First-principles data

[PBE0-D3(BJ)/SMD//B3LYP-D4] aqueous Si-Cl scission on post-halogen-etch Si (Si(SiH3)3-Cl cluster) with F⁻ as the attacking species, 2 added explicit waters, c(etchant) = 1 mol/L, along the associative path (remark: this method missed its lab check; no saddle was found, so a constrained structure stands in for it): Gibbs energy of the second transition state relative to the separated reactants (Si-Cl breaks, 25 °C) = 15.2 kJ/mol
[LC-ωPBE-D3(BJ)/SMD//B3LYP-D4] neutral aqueous hydrolysis of the Si-O bond in the HSQ model cluster SiH(OSiH3)2-OSiH3, 3 additional explicit water molecules, pure water, associative mechanism (remark: this method missed its lab check; in ωB97M-V/SMD it lies below a neighboring minimum, so is no barrier from that side): Gibbs energy of the second transition state relative to the separated reactants (H transfer, 25 °C) = 75.8 kJ/mol, Gibbs energy of the third transition state relative to the separated reactants (Si-O breaks and H transfer, 25 °C) = 79.4 kJ/mol
[LC-ωPBE-D3(BJ)/SMD//B3LYP-D4] Ge-H bond cleavage in GeH(SiH3)F-H (SiGe cluster model) by aqueous OH⁻, 3 added explicit waters, c(etchant) = 1 mol/L, along the associative path (remark: this method missed its lab check; no saddle was found, so a constrained structure stands in for it; in ωB97M-V/SMD it lies below a neighboring minimum, so is no barrier from that side): Gibbs energy of the second transition state relative to the separated reactants (Ge-H breaks, 25 °C) = 90.7 kJ/mol
[r2SCAN-D4/SMD//B3LYP-D4] nucleophilic cleavage of the Si–Si bond by HO2⁻(aq) (O–O intact) in the silicon model cluster SiH2(SiH3)-SiH3, 3 added explicit waters, c(etchant) = 1 mol/L, along the associative path (remark: this method missed its lab check; no saddle was found, so a constrained structure stands in for it): Gibbs energy of the second transition state relative to the separated reactants (Si-Si breaks, 25 °C) = 71.9 kJ/mol
[LC-ωPBE-D3(BJ)/SMD//B3LYP-D4] aqueous cleavage of the Si-Si bond of SiF-Si under the dimer of a nine-atom cage cut from Si(100) and capped with H (a cluster model of silicon) by F⁻, 3 added explicit waters, c(etchant) = 1 mol/L, along the associative path (remark: this method missed its lab check; no saddle was found, so a constrained structure stands in for it): Gibbs energy of the second transition state relative to the separated reactants (Si-Si breaks, 25 °C) = 81.0 kJ/mol, Gibbs energy of the third transition state relative to the separated reactants (Si-O forms, 25 °C) = 95.9 kJ/mol
[ωB97M-V/C-PCM//B3LYP-D4] reaction in water of the HF2⁻ anion with the silicon nitride model compound Si(NH2)2F-NHSiH3 to break the Si–N bond, 1 further explicit water, etchant at 1 mol/L, associative path (remark: this method missed its lab check; in ωB97M-V/SMD it lies below a neighboring minimum, so is no barrier from that side; with so few waters the separated reactants lie too high, so the etchant seems too reactive): Gibbs energy of the second transition state relative to the separated reactants (2 H transfers, 25 °C) = 14.7 kJ/mol, Gibbs energy of the fourth transition state relative to the separated reactants (H transfer, 25 °C) = 27.4 kJ/mol, Gibbs energy of the sixth transition state relative to the separated reactants (Si-N breaks, 25 °C) = 24.4 kJ/mol
[r2SCAN-D4/SMD//B3LYP-D4] Si-N bond breaking by H2O (NH3-assisted, aqueous, Si3N4 cluster model Si(OH)3-NHSiH3), 3 added explicit waters, c(etchant) = 1 mol/L, along the associative path (remark: this method missed its lab check; in ωB97M-V/SMD it lies below a neighboring minimum, so is no barrier from that side): Gibbs energy of the second transition state relative to the separated reactants (H transfer, 25 °C) = 40.9 kJ/mol, Gibbs energy of the fourth transition state relative to the separated reactants (Si-N breaks, 25 °C) = 25.3 kJ/mol
[ωB97M-V/C-PCM//B3LYP-D4] Si–N bond cleavage by HF at Si(NH2)2-NH in the Si(NH2)2NH(SiH2NH)3 ring (silicon nitride cluster model) in aqueous solution, 3 added explicit waters, c(etchant) = 1 mol/L, along the associative path (remark: this method missed its lab check; in ωB97M-V/SMD it lies below a neighboring minimum, so is no barrier from that side): Gibbs energy of the second transition state relative to the separated reactants (2 H transfers, 25 °C) = 17.6 kJ/mol, Gibbs energy of the fourth transition state relative to the separated reactants (Si-N breaks, 25 °C) = 8.5 kJ/mol
[ωB97M-V/C-PCM//B3LYP-D4] HF-induced splitting of GeCl3-OGeH3 (GeO2 model cluster) at its Ge–O bond with H3O⁺ as co-reactant under aqueous conditions, 3 extra explicit H2O, [preassociated etchant] = 1 M, associative mechanism (remark: this method missed its lab check; in ωB97M-V/SMD it lies below a neighboring minimum, so is no barrier from that side): Gibbs energy of the second transition state relative to the separated reactants (H transfer, 25 °C) = 46.5 kJ/mol
[r2SCAN-D4/SMD//B3LYP-D4] Si–Ge bond cleavage in Si(SiH3)2(OH)-GeH3 (a cluster model of SiGe) by HF2⁻ in aqueous solution, 3 added explicit waters, c(etchant) = 1 mol/L, along the associative path (remark: this method missed its lab check; no saddle was found, so a constrained structure stands in for it): Gibbs energy of the second transition state relative to the separated reactants (Si-Ge breaks, 25 °C) = 58.6 kJ/mol
[ωB97M-V/C-PCM//B3LYP-D4] the aqueous cleavage of the Si-O bond of Si(OH)2-O in the ring Si(OH)2O(Si(OH)2O)3 (a cluster model of SiO2) by HF with H3O⁺, 3 further explicit waters, etchant at 1 mol/L, its parts already together, associative path (remark: this method missed its lab check; in ωB97M-V/SMD it lies below a neighboring minimum, so is no barrier from that side): Gibbs energy of the second transition state relative to the separated reactants (H transfer, 25 °C) = 27.7 kJ/mol, Gibbs energy of the fourth transition state relative to the separated reactants (Si-O breaks, 25 °C) = 27.2 kJ/mol
[r2SCAN-D4/SMD//B3LYP-D4] B–F hydrolysis of [B(OH)F2-F]⁻ (aq, HF-assisted), explicit solvation by 3 extra waters, 1 molar etchant, dissociative channel (remark: this method missed its lab check; no saddle was found, so a constrained structure stands in for it): Gibbs energy of the second transition state relative to the separated reactants (B-O forms, 25 °C) = 76.3 kJ/mol